| compound | case | method | remark | intrinsic coercive field from the path's steepest slope (forward) [MV/cm] | intrinsic coercive field from the path's steepest slope (backward) [MV/cm] |
|---|---|---|---|---|---|
| Ga-substituted wurtzite Zn0.67Mg0.33O (cation-site fraction 12.5%) with compensating cation vacancies (cation-site fraction 6.25%) | zero stress, single Zn23Mg16Ga6O48 SQS, homogeneous polarization switching via the nonpolar h-BN-like phase | r2SCAN+rVV10 | this method missed its lab check; real films switch at far lower fields | 6.4 | 4.6 |
| polar o-Hf0.5Zr0.5O2 with 3.12% of the cations replaced by Cd and 1.56% of the O sites left vacant as compensation | unstressed, a single quasi-random Zr16Hf15CdO63 supercell, uniform P reversal in which polar and spacer layers trade places | DFT (PBEsol) | the same calculation in r2SCAN+rVV10 missed its lab check; another path to the same state is lower; real films switch at far lower fields | 17.1 | 14.4 |
| ZnO (wurtzite), Mg content 16.7% of cation sites | (0001)-oriented film at +3% epitaxial strain, biaxial, one Zn40Mg8O48 special quasirandom structure, uniform switching through the hexagonal layered (h-BN-type) phase | DFT (PBEsol) | the same calculation in r2SCAN+rVV10 missed its lab check; real films switch at far lower fields | 12.8 | 12.8 |
| polar orthorhombic (Pca21) Hf0.5Zr0.5O2 with Gd on 12.5% of the cation sites and Ta on 12.5% of the cation sites | stress-free, one quasi-random Hf12Zr12Gd4Ta4O64 cell, uniform polarization reversal with oxygen crossing the cation planes, through Pbcm | r2SCAN meta-GGA | the same calculation in r2SCAN+rVV10 missed its lab check; real films switch at far lower fields | 15.7 | 16.1 |